Calculated properties

According to DFT-r2SCAN, Y2Sc3Si4 (P2_1/c, monoclinic) has an unscreened Drude plasma frequency ħω_p of 2.07 eV, a minimum unscreened plasma energy over polarizations of 1.58 eV, a lowest plasmon frequency of 15.33 eV, a solar absorptance α_s (opaque) of 51 %, a luminous transmittance of a 10 nm thick film of 28 % and a hyperbolic spectral bandwidth Δ(ħω) of 0.00 eV.

According to DFT-r2SCAN, La3Ir2Zn3 (Cmcm) has an unscreened Drude plasma frequency ħω_p of 2.87 eV, a minimum unscreened plasma energy over polarizations of 2.12 eV, a lowest plasmon frequency of 12.38 eV, a solar absorptance α_s (opaque) of 42 %, a luminous transmittance of a 10 nm thick film of 24 % and a hyperbolic spectral bandwidth Δ(ħω) of 0.00 eV.

At the DFT-r2SCAN level, BiScIrO6 (P-31c, trigonal) shows a nearest-neighbour Ir–O distance of 1.93 Å, a nearest-neighbour Sc–O distance of 2.09 Å and a nearest-neighbour Bi–O distance of 2.35 Å.

According to DFT-r2SCAN, Ta3NiC (Cmcm, orthorhombic) has an optical dielectric constant (real part, 633 nm) of 0.40 and an imaginary part of the relative permittivity at 633 nm of 24.

According to r2SCAN+rVV10, Rb3Ac2USe6 (C2/m, monoclinic) has a nearest-neighbour U–Se distance of 3.00 Å, a nearest-neighbour Ac–Se distance of 3.12 Å and a nearest-neighbour Rb–Se distance of 3.45 Å.

At the r2SCAN+rVV10 level, Pd(AsF6)Br (P1, triclinic) shows an in-plane m_e* of 0.18 m_0, a density of states effective mass for electrons of 3.0 m_0, a conduction-band effective DOS at 300 K of 1.3e+20 cm⁻³, a ΔE to next CB of 2.97 eV, a hole effective mass m_p* of 2.8 m_0 and an in-plane hole effective mass m*_h,∥ of 1.9 m_0.

According to DFT-r2SCAN, UGeH (Cmcm, orthorhombic) has a formation energy of -0.54 eV atom⁻¹.

According to DFT-r2SCAN, LaPt4In6 (I-42m, tetragonal) has an interband ε_2 at 3 eV of 17 and an interband ε_2 at 5 eV of 6.7.